Computed values

| Compound | Case | Theory | Remark | Result |
|---|---|---|---|---|
| (NH2 + H)/Si(100)-(2×1) with one pair on every dimer and all pairs oriented alike along the row | band of the Si-H stretch of SiH bonded to three Si (one mode per cell) at the reacting site before the step N-H* + SiMe3(NMe2) → N-SiMe3* + HNMe2, 1.2 nm² per periodic cell | rev-vdW-DF2 | - | mean bond distance of the stretching bonds 1.511 Å |
| a-SiO2 (4.1 OH/nm²) | band of the Si-O stretch of OH bonded to Si (mixed with the antisymmetric Mo-O stretch of O bonded to Mo and Si; Si-O stretch of O bonded to Mo and Si; the lower in wavenumber of 2 such; one mode per cell) at the reacting site after the step O-H* + O-MoCl4* → (O)2MoCl3* + HCl (earlier: MoCl5 binds at O-H and loses Cl as HCl), 1.5 nm² per periodic cell | DFT (PBEsol) | one small patch, and a learned potential made the glass; the product may have lower forms | mean bond distance of the stretching bonds 1.628 Å |
| hydroxylated α-Al2O3(0001) slab bearing 15.3 bridging OH per square nanometer of surface | band of the Al-O stretch of OH bonded to two Al and Hf (mixed with the skeletal bend at Al bonded to six O; motion of the slab's own bonds; one mode per cell) at the reacting site after the step O-H* + HfI4 → O-HfI3* + HI, 1.4 nm² per periodic cell | rev-vdW-DF2 | the product may have lower forms | mean bond distance of the stretching bonds 1.869 Å |
| bare AlN(10-10) | band of the Mo-O stretch of O bonded to Al and Mo (mixed with the Al-O stretch of O bonded to Al and Mo; one mode per cell) at the reacting site after the step MoO2Cl2 → MoO2Cl* + Cl*, 0.9 nm² per periodic cell | rev-vdW-DF2 | the product may have lower forms | mean bond distance of the stretching bonds 1.841 Å |
| hydroxylated monoclinic HfO2(-111), with 2.3 terminal OH and 2.3 bridging OH per nm² | band of the N-H stretch of NH bonded to C and Hf (one mode per cell) at the reacting site after the step OH* + aniline → NHPh* + H2O, 1.3 nm² cell | DFT (PBEsol) | the product may have lower forms | mean bond distance of the stretching bonds 1.025 Å |
| H-covered Ge(001)-2×1 | band of the antisymmetric Ge-H stretch of GeH2 bonded to two Ge (2 modes per cell) at the reacting site before the step H* + H* → H2(g) (with both atoms from the first of two neighbouring top atoms that aren't dimerised (GeH-H and GeH-H); each site atom also has an outer H), 2.6 nm² cell | rev-vdW-DF2 | - | mean bond distance of the stretching bonds 1.549 Å |
| hydroxylated (010) surface of β-Ga2O3 with terminal and bridging OH densities of 5.8 and 5.8 nm⁻² respectively | band of the O-H stretch of hydrogen-bonded OH bonded to two Ga (the 4th highest in wavenumber of 4 such; 2 modes per cell), 1.4 nm² per periodic cell | DFT (PBEsol) | - | mean bond distance of the stretching bonds 1.060 Å |
| clean Si0.25Ge0.75(001)-2×1 | band of the Si-H stretch of SiH bonded to two Ge and Si (one mode per cell) at the reacting site after the step SiH2Cl2(g) → SiHCl2* + H* (at the two atoms of one dimer (bare Si and bare Si)), 2.5 nm² cell | DFT (PBEsol) | the product may have lower forms | mean bond distance of the stretching bonds 1.508 Å |
| β-Si3N4(0001) with 6.0 NH2 and 6.0 NH per nm² | band of the symmetric N-H stretch of weakly hydrogen-bonded NH2 bonded to Hf and Si (one mode per cell) at the reacting site after the step N-H* + Hf(OMe)4 → N-Hf(OMe)3* + MeOH, 1.5 nm² cell | DFT (PBEsol) | the product may have lower forms | mean bond distance of the stretching bonds 1.025 Å |
| clean Si0.5Ge0.5(001)-2×1 | band of the Si-Si stretch of SiH bonded to two Cl and Si (mixed with the motion of the slab's own bonds; symmetric Si-Cl stretch of Cl bonded to Si; one mode per cell) at the reacting site after the step SiH2Cl2(g) → SiHCl2* + H* (at the two atoms of one dimer (bare Si and bare Si)), 2.5 nm² per periodic cell | rev-vdW-DF2 | the product may have lower forms | mean bond distance of the stretching bonds 2.327 Å |
| bare Ru(0001) | band of the symmetric Ru-O stretch of OH bonded to three Ru (mixed with the skeletal bend at Ru bonded to O and 9 Ru; one mode per cell) at the reacting site after the step H2O → OH* + H* (H2O dissociates at a bond to H), 1.0 nm² cell | r2SCAN+rVV10 | the product may have lower forms | mean bond distance of the stretching bonds 2.176 Å; longitudinal interatomic force constant (Cartesian IFC) of the bond 3.9 eV/Å²; contrib. of named motion to band 52 % |